Computed values

1. MoTa4Si3C8 in P3m1, #156: PBEsol+DMFT largest lasting moment of a d shell in the paramagnet 0.290 μB, largest instantaneous moment of a d shell 1.783 μB
2. ZnRaPF(100) in P4/nmm, #129, film 8.3 angstroms in thickness: hybrid DFT (HSE06) ionization energy 4.0 eV